Calculated properties

When an ordered alloy with Ag substituting for 1 of 16 W atoms in W (space group Im3̄m) (W₁₅Ag cell in Pm-3m, no net charge) is calculated with RPBE, the average lattice parameter a referred to the host unit cell is 3.202 Å.
We ran RPBE on an ordered alloy with Zn substituting for 1 of 16 Ge atoms in Ge (space group Fd3̄m) (neutral Ge₁₅Zn supercell, space group F4̄3m) and found that its average lattice parameter a referred to the host unit cell is 5.819 Å.